Calculated properties

OH on Al/Co-terminated CoAl(110) in the presence of preadsorbed AlCl (6.6 × 10¹⁴ cm⁻²), periodic surface cell of 0.91 square nanometres | rev-vdW-DF2 | shortest interfacial O–Al bond, adsorbate O to surface Al 1.99 Å | shortest interfacial O–Co bond, adsorbate O to surface Co 2.02 Å | O–H bond length in the adsorbate 0.98 Å
W(CO)₆ on an initially clean (101̄0) surface of AlN, molecular adsorption, coverage 1.08 nm⁻² | r²SCAN+rVV10 (remark: at best metastable, as a reacted form is lower in r2SCAN+rVV10; a bond of the surface opens) | closest bonding distance of adsorbate O to surface Al 1.77 Å | closest bonding distance of adsorbate C to surface N 1.35 Å | largest C-O bond length change, adsorbed minus free molecule 0.184 Å | largest W-C bond length change, adsorbed minus free molecule 0.173 Å